Simulation summary

DFT-PBEsol predicts that PdCoB (space group Fmmm) has a density of states within about 0.2 eV of the Fermi level of 0.909 states/eV per atom, a spin polarisation near the Fermi level of -50.01 % and a largest spin moment on one atom of 1.097 μB.